First-principles data

[r2SCAN] CoTaGe (P4/nmm, #129), uniaxial [001] strain of +1.5%: near-Fermi-level density of states (DOS, window half-width ≈ 0.2 eV) = 0.396 states/eV per atom, strain energy = 2.884 meV/atom, longitudinal stress in uniaxial tension (+) or compression (−) = 4.388 GPa
[r2SCAN] GaSc3O (Pm-3m, #221): D_calc = 4.492 g/cm3, mean NN distance = 2.348 Å, unit-cell edge length a = 4.337 Å, mean distance d_avg of the 12 nearest atoms from the Ga site = 3.066 Å
[r2SCAN] GaInHgTe4 (I-4, #82): harmonic average of the effective mass of holes over crystal directions = 0.216 m₀, isotropic shear modulus μ (Hill approximation) = 16.30 GPa, VRH Young's modulus = 41.03 GPa, C11 = 42.05 GPa, C12 = 22.19 GPa
[PBEsol] CuYOSe (P4/nmm, #129), under 2.5 GPa pressure (remark: without LO-TO splitting): ω_max(Γ) = 536 cm^-1
[r2SCAN] In2NiAgAu2 (C2, #5), biaxial ε∥ = +3%, (010) plane: wavenumber of the lowest-lying optical phonon at the Brillouin zone centre (negative if imaginary) = 34.67 cm^-1
[r2SCAN+rVV10] ilmenite-type ZnSnO3 (R-3), +3.6% uniaxial strain along [0001]: strain energy = 8.280 meV/atom, longitudinal stress in uniaxial tension (+) or compression (−) = 6.570 GPa
[PBEsol] Ag2CaGe (R-3m, #166): direction-averaged resistivity scaling figure of merit (ρ0λ) = 19.79 10⁻¹⁶ Ω m², ρ0λ within the basal plane = 16.66 10⁻¹⁶ Ω m², bulk resistivity × MFP, c direction = 31.74 10⁻¹⁶ Ω m², Poisson's ratio (Voigt–Reuss–Hill average) = 0.302, vL (polycrystal) = 3.255 km/s, polycrystalline transverse sound velocity = 1.732 km/s
[PET-OMat-S (machine-learned potential)] Hf3Ru2Pt (P4/mmm): V/N = 17.5 Å^3/atom
[MEAM (force field)] Cu3Au-type Cu3Pd, under 1.5 GPa pressure: wavenumber of the lowest-lying optical phonon at the Brillouin zone centre (negative if imaginary) = 127.6 cm^-1
[r2SCAN] InB3Sb2As2 (Amm2, #38), biaxial ε∥ = -3%, (001) plane (remark: without LO-TO splitting): ω_max(Γ) = 631 cm^-1
[PBEsol] Cu2SrSiS3Se (P1, #1), biaxially strained by +1.6% in the (001) plane, cell otherwise fixed: strain energy = 4.701 meV/atom, mean in-plane normal stress in the tension-positive convention = 2.237 GPa
[MS2] MgAuGa (F-43m): near-Fermi-level density of states (DOS, window half-width ≈ 0.2 eV) = 0.381 states/eV per atom, mean Fermi velocity ⟨vF⟩ = 10.51 10⁵ m/s
[WC] AlKSbH (R3m, #160) (remark: without LO-TO splitting): ω_max(Γ) = 1545 cm^-1
[PET-OMat-S (machine-learned potential)] Ga2TeSSe (Cc, #9): Debye temperature ΘD from the average sound velocity = 197.1 K
[r2SCAN] LiNa3Rb2H6 (C2, #5) (remark: doubtful: the cell and its end members may not have kept one structure): enthalpy of mixing ΔH_mix from the Immm end members RbNa2H3 and RbLi2H3 = 10.45 meV/atom
[PBEsol] Pt2MoWTa4 (Amm2, #38): near-Fermi-level density of states (DOS, window half-width ≈ 0.2 eV) = 0.767 states/eV per atom, isotropic shear modulus μ (Hill approximation) = 79.55 GPa, VRH Young's modulus = 215.9 GPa, Poisson's ratio (Voigt–Reuss–Hill average) = 0.357, vL (polycrystal) = 4.517 km/s, polycrystalline transverse sound velocity = 2.128 km/s